Compound & Space group & System & Functional & Remark & Result \\
\hline
Mg2GeSiN4 & Pc, monoclinic & at 10 GPa & DFT-PBEsol & - & largest Mg–ligand distance in the first coordination shell 2.066 Å; volume change -5.268 % \\
Mg2GeO2S2 & Cm, monoclinic & +2.4% (001) biaxial strain & DFT-PBEsol & - & largest Mg–ligand distance in the first coordination shell 2.596 Å; strain component in the direction normal to (001) -0.813 % \\
Mg3Zn2S5 & Immm, orthorhombic & - & DFT-PBEsol & - & largest Mg–ligand distance in the first coordination shell 2.598 Å \\
MgCdZn4O6 & P2/m & -0.8% biaxial strain in the (001) plane & DFT (r2SCAN) & - & largest Mg–ligand distance in the first coordination shell 2.178 Å \\
Mg3Zn2O5 & C2/m, monoclinic & +1.6% (001) biaxial strain & DFT-PBE & - & largest Mg–ligand distance in the first coordination shell 2.171 Å; strain component in the direction normal to (001) -1.181 % \\
MgAgN & Pnma, orthorhombic & - & DFT-PBEsol & - & largest Mg–ligand distance in the first coordination shell 2.232 Å \\
MgW & Cmmm, orthorhombic & -1% (010) biaxial strain & DFT-PBEsol & - & largest Mg–ligand distance in the first coordination shell 3.321 Å; strain component in the direction normal to (010) 0.650 % \\
MgZn6O7 & Imm2, orthorhombic & +2% (001) biaxial strain & DFT-PBE & - & largest Mg–ligand distance in the first coordination shell 1.996 Å; strain component in the direction normal to (001) -3.068 % \\
Mg3FeSi2O8 & Pmc21 & +2.25% uniaxial strain along [010] & DFT (r2SCAN) & - & largest Mg–ligand distance in the first coordination shell 2.215 Å; mean strain normal to the load axis -0.570 % \\
MgCuZn & Imma, orthorhombic & +0.8% (001) biaxial strain & DFT-PBEsol & - & largest Mg–ligand distance in the first coordination shell 3.110 Å; strain component in the direction normal to (001) -0.599 % \\
MgCd2ZnO4 & Pm & +1% uniaxial strain along [001] & DFT-PBEsol & - & largest Mg–ligand distance in the first coordination shell 1.996 Å; mean strain normal to the load axis -0.511 % \\
MgZnO2 & Cm & at 6 GPa & DFT (r2SCAN) & - & largest Mg–ligand distance in the first coordination shell 1.945 Å; volume change -3.912 % \\
MgRu6As2P2 & Amm2, orthorhombic & -1% (001) biaxial strain & DFT-PBE & - & largest Mg–ligand distance in the first coordination shell 2.965 Å; strain component in the direction normal to (001) 0.989 % \\
Mg2Cd2SSeTe2 & Pmm2, orthorhombic & - & DFT (r2SCAN) & - & largest Mg–ligand distance in the first coordination shell 2.774 Å \\
Mg3Cd3Zn2O8 & Pmm2 & -3% biaxial strain in the (001) plane & DFT (r2SCAN) & - & largest Mg–ligand distance in the first coordination shell 2.214 Å; strain component in the direction normal to (001) 2.692 % \\
MgTiGeO5 & Amm2, orthorhombic & +3% (100) biaxial strain & DFT-PBEsol & - & largest Mg–ligand distance in the first coordination shell 2.239 Å; strain component in the direction normal to (100) -1.962 % \\
MgZr2O5 & Cmcm & -1.5% biaxial strain in the (001) plane & DFT-PBEsol & - & largest Mg–ligand distance in the first coordination shell 2.255 Å; strain component in the direction normal to (001) 1.143 % \\
BaCaMg2Zn2 & Amm2, orthorhombic & - & DFT-PBE & - & largest Mg–ligand distance in the first coordination shell 3.636 Å \\
MgCrO4 & Cmcm, orthorhombic & -1% uniaxial strain parallel to [001] & DFT-PBEsol & - & largest Mg–ligand distance in the first coordination shell 2.091 Å; mean strain normal to the load axis 0.181 % \\
MgSiO3 & Pbcn, orthorhombic & -3% (010) biaxial strain & DFT (LDA) & - & largest Mg–ligand distance in the first coordination shell 2.249 Å; strain component in the direction normal to (010) 3.096 % \\
MgNiO2 & C2/m & +1.5% biaxial strain in the (001) plane & DFT-PBE & doubtful & largest Mg–ligand distance in the first coordination shell 2.146 Å; strain component in the direction normal to (001) -0.966 % \\
MgZn2Te3 & Imm2, orthorhombic & +1% (001) biaxial strain & DFT (r2SCAN) & - & largest Mg–ligand distance in the first coordination shell 2.806 Å; strain component in the direction normal to (001) -1.167 % \\
Mg3SeTe2 & Imm2 & +3% uniaxial strain along [100] & DFT-PBEsol & - & largest Mg–ligand distance in the first coordination shell 2.793 Å; mean strain normal to the load axis -1.119 % \\
MgCdSn2Se4 & Cmmm, orthorhombic & -1.6% uniaxial strain parallel to [001] & DFT-PBE & - & largest Mg–ligand distance in the first coordination shell 2.873 Å; mean strain normal to the load axis 0.504 % \\
MgCuPCl & Pmm2, orthorhombic & - & DFT-PBE & - & largest Mg–ligand distance in the first coordination shell 2.501 Å \\
MgZn2O3 & Cmc21, orthorhombic & -3% (001) biaxial strain & DFT-PBE & - & largest Mg–ligand distance in the first coordination shell 1.981 Å; strain component in the direction normal to (001) 2.727 % \\
Mg3PAs & Cmme, orthorhombic & +2.4% uniaxial strain parallel to [001] & DFT-PBEsol & - & largest Mg–ligand distance in the first coordination shell 2.692 Å; mean strain normal to the load axis -0.550 % \\
MgCd3ZnTe5 & Cm, monoclinic & +2% (001) biaxial strain & DFT (r2SCAN) & - & largest Mg–ligand distance in the first coordination shell 2.812 Å; strain component in the direction normal to (001) -2.203 % \\
thortveitite-type Mg2As2O7 & - & +1.6% uniaxial strain parallel to [100] & DFT-PBEsol & - & largest Mg–ligand distance in the first coordination shell 2.198 Å; mean strain normal to the load axis -0.471 % \\
MgZn3O4 & Cm, monoclinic & +0.5% uniaxial strain parallel to [001] & DFT-PBEsol & - & largest Mg–ligand distance in the first coordination shell 1.978 Å; mean strain normal to the load axis -0.183 % \\
MgSn2O3 & P21/m, monoclinic & -1.2% uniaxial strain parallel to [010] & PBE+D3(BJ) & - & largest Mg–ligand distance in the first coordination shell 2.018 Å; mean strain normal to the load axis 0.615 % \\
Mg2Zn3O5 & Imm2 & - & DFT-PBEsol & - & largest Mg–ligand distance in the first coordination shell 1.971 Å \\